{"compound": "MgTi2In2", "space_group": "P4/mbm, #127", "method": "r2SCAN", "mean Bader charge (Mg) [e]": 1.31, "mean Bader charge (Ti) [e]": 0.95, "mean Bader charge (In) [e]": -1.61}
{"compound": "Sr3YFe2O9", "space_group": "P-3m1, #164", "method": "r2SCAN+U", "nearest neighbours (Fe–O) [Å]": 1.84, "nearest neighbours (Y–O) [Å]": 2.16, "nearest neighbours (Sr–O) [Å]": 2.67}
{"compound": "Tm2O2S", "space_group": "P-3m1, #164", "method": "r2SCAN", "field gradient Vzz (O) [×10²¹ V/m²]": -1.71, "field gradient's asymmetry (O)": 0.00, "quadrupole coupling size (O) [MHz]": 1.06, "highest NQR line (O) [MHz]": 0.318, "field gradient Vzz (S) [×10²¹ V/m²]": 1.87, "field gradient's asymmetry (S)": 0.00}
{"compound": "Sr2IrPdGa4", "space_group": "Amm2, #38", "method": "r2SCAN", "bulk modulus [GPa]": 61}